- Mo4O7 in P-1, (010) slab: PET-MAD, on structures that it relaxed and DFT didn't (remark: on (010), next to Mo) energy barrier for H2(ads) dissociation from a machine learning force field (MLFF), with structures optimised by the same model 0.34 eV, MLIP transition-state energy for H2 dissociation on MLIP-relaxed structures -0.32 eV, MLIP energy of adjacent coadsorbed H2 fragments (MLIP-relaxed structures) -0.41 eV